Calculated properties

Formula; Case; Functional; Remark; Total ionization cross section at an incident electron energy of 200 eV [Å²]; Total ionization cross section at an incident electron energy of 500 eV [Å²]; Total ionization cross section at an incident electron energy of 1000 eV [Å²]
gaseous MoF5(OH); name: pentafluoro(hydroxo)molybdenum; binary-encounter-Bethe (BEB) theory on G0W0 levels//ωB97X-D3(BJ); not checked against measurements; 10.9; 7.21; 4.60